Simulation summary

[rev-vdW-DF2] low-cristobalite SiO2(101) (single-silanol coverage: 4.9 nm⁻²), band of the O-H stretch of weakly hydrogen-bonded OH bonded to Si (the lower in wavenumber of 2 such; 3 modes per cell) at the reacting site before the step O-SiMe3* + BCl3 → O-BCl2* + SiMe3Cl (earlier: SiMe3(NMe2) binds at O-H and loses NMe2 as HNMe2), 1.6 nm² supercell (remark: not checked against measurements): absolute IR intensity A per cell (E-field perpendicular to the surface) = 44 km/mol